Simulation summary

| Compound | Space group | System | Theory | Remark | Result |
|---|---|---|---|---|---|
| wurtzite GaN | P63mc | Be on Ga's site next to Mg on Ga's site, net spin 0 μB at charge 0 and 1 μB at charge -1 | r2SCAN meta-GGA | one charge is never the lowest (negative U); the spin is unsure; one vibration describes it poorly; one charge would lose its carrier to a band; such values missed their lab check | effective phonon energy (charge 0, along the 0/-1 configuration coordinate) 45 meV; effective phonon energy (charge -1, along the 0/-1 configuration coordinate) 53 meV |
| zinc blende AlAs | F-43m | H at an interstitial site (H_i), net spin 1 μB at charge 0 and 0 μB at charge -1 | HISS | one charge is never the lowest (negative U); such values missed their lab check | effective phonon energy (charge 0, along the 0/-1 configuration coordinate) 23 meV; relaxation energy (charge -1, from the geometry of charge 0) 1.02 eV; Huang Rhys factor (charge -1, from the geometry of charge 0) 41; effective phonon energy (charge -1, along the 0/-1 configuration coordinate) 25 meV; emission width at 0 K (electron capture at charge 0) 0.36 eV |
| monoclinic HfO2 | P2_1/c | Li at an interstitial site adjacent to a Sr substitutional on Hf (Li_i–Sr_Hf), net spin 1 μB at charge +2 and 0 μB at charge +1 | DD-r²SCAN | such values missed their lab check | effective phonon energy (charge +2, along the +2/+1 configuration coordinate) 28 meV; relaxation energy (charge +1, from the geometry of charge +2) 1.43 eV; Huang Rhys factor (charge +1, from the geometry of charge +2) 43; effective phonon energy (charge +1, along the +2/+1 configuration coordinate) 29 meV; emission width at 0 K (electron capture at charge +2) 0.56 eV |
| 3C-SiC | F-43m | B substitutional on C (BC), net spin 2 μB at charge +1 and 1 μB at charge 0 | HSE06 hybrid DFT | such values missed their lab check | effective phonon energy (charge +1, along the +1/0 configuration coordinate) 54 meV; relaxation energy (charge 0, from the geometry of charge +1) 0.38 eV; Huang Rhys factor (charge 0, from the geometry of charge +1) 5.3; effective phonon energy (charge 0, along the +1/0 configuration coordinate) 65 meV; emission width at 0 K (electron capture at charge +1) 0.40 eV |